Simulation summary

Within r2SCAN on HSE06 geometries, the Ta_Si defect in diamond cubic Si (Fd3̄m, No. 227) (charge 0, spin 1/2, about D2d symmetry, nucleus: Si with 4 Si at 2.35 to 2.36 Å, 3.9 Å from the atom with the most spin, mean of 8 alike) (remark: the isotropic part lacks core polarization) is found to have a ²⁹Si isotropic hf coupling (Axx + Ayy + Azz)/3 of -36.9 MHz and a ²⁹Si dipolar hyperfine coupling T (A∥ = a_iso + 2T) of -1.24 MHz.
Within HSE06, the Hᵢ–Mg_Si center in 4H-SiC (4H polytype, charge 0, spin 1/2, on the quasi-cubic site of Si, about C1 symmetry, nucleus: Si with 4 C at 1.85 to 1.89 Å, 1.85 Å from the atom with the most spin, the higher in isotropic coupling's size of 2 such) (remark: the isotropic part lacks core polarization) is found to have a ²⁹Si isotropic hf coupling (Axx + Ayy + Azz)/3 of 31.2 MHz and a ²⁹Si dipolar hyperfine coupling T (A∥ = a_iso + 2T) of -1.38 MHz.
The Fe_Si defect in beta-Si₃N₄ (P6₃/m, No. 176) (charge -2, spin 2, about Cs symmetry, nucleus: Si with 4 N at 1.65 to 1.76 Å, 3.02 Å from the atom with the most spin, mean of 2 alike) was studied in HSE06 (remark: the isotropic part lacks core polarization), where its ²⁹Si isotropic hf coupling (Axx + Ayy + Azz)/3 equals -1.31 MHz and its ²⁹Si dipolar hyperfine coupling T (A∥ = a_iso + 2T) equals -0.58 MHz.
The As_Si–As_Si center in α-quartz SiO₂ (charge +1, spin 1/2, about C1 symmetry, nucleus: Si with 4 O at 1.61 to 1.64 Å, 3.19 Å from the atom with the most spin) was studied in HSE06 (remark: this charge is never the stable one; the isotropic part lacks core polarization), where its ²⁹Si isotropic hf coupling (Axx + Ayy + Azz)/3 equals -29.6 MHz and its ²⁹Si dipolar hyperfine coupling T (A∥ = a_iso + 2T) equals -2.17 MHz.